First-principles data

Ba3FeN3 in P6_3/m, No. 176, neutral N vacancy (V_N) by DFT-r2SCAN → ΔM_tot per vacancy 0.99 μB
Ge2MoO6 in C2/c, No. 15 by r2SCAN+U → calculated Eg^dir 1.43 eV